Simulation summary

α-cristobalite SiO₂(101) surface with a single-silanol density of 4.9 nm⁻², reaction O-SiMe2(NMe2)* + O3 → O-SiMe(NMe2)(CH2-OOOH)* (oxidant's insertion; following O-H* + SiMe2(NMe2)2 → O-SiMe2(NMe2)* + HNMe2; the grafted Si is bonded to one O of the surface), in-plane supercell area 1.63 nm² by r²SCAN+rVV10 -> C-O bond length of the newly formed bond in the product 1.44 Å, H-O bond length of the newly formed bond in the product 0.97 Å
amorphous Al₂O₃ with 7.2×10¹⁴ OH/cm², reaction benzaldehyde → benzaldehyde* (bound by its C and its O), in-plane cell area 1.11 nm² by r²SCAN+rVV10 (remark: one patch of a glass that a learned potential made; the product is barely a minimum; the slab has a lower form) -> length of the new C-O bond in the product 1.53 Å, length of the new O-Al bond in the product 1.78 Å